| crystal | space group | case | functional | remark | result |
|---|---|---|---|---|---|
| TlRbS(11-20) surface | P3m1 | 4.3 Å thick | BLYP+D3 | - | IP 3.05 eV |
| Hf3TiAs4 | P3m1 | (11-20) surface, 5.6 Å film | r²SCAN | - | density of states N(E) averaged over approximately EF ± 0.2 eV 0.425 states/eV per atom |
| Na2TiO3 | C2/c | (001) surface, 7.5 Å film | r²SCAN | - | electron affinity χ 1.40 eV |
| InNi4Y | F-43m | - | TASK | - | density of states N(E) averaged over approximately EF ± 0.4 eV 0.701 states/eV per atom |
| Zn2Ni2SrBaGe4 | C222 | - | HSE | - | computed bandgap energy 0.00 eV |
| Bi2Sb4Se4Te5 | P1 | neutral Se-on-Sb antisite (site 2 of 4), 30-atom cell | rVV10 | doubtful | net μ_spin per cell 0.348 μB; maximum atom-resolved spin moment 0.067 μB |
| HfBaP2(11-20) surface | R-3m | 3.9 Å thick | PET-OMat-S (machine-learned potential) | - | E_surf 0.52 J/m² |
| PdFe2 | Fd-3m | neutral Pd_Fe, 24-atom supercell | rMS-RPBEl | - | density of states N(E) averaged over approximately EF ± 0.4 eV 0.655 states/eV per atom; spin polarisation near the Fermi level -31.59 %; net μ_spin per cell 43.99 μB; maximum atom-resolved spin moment 2.842 μB |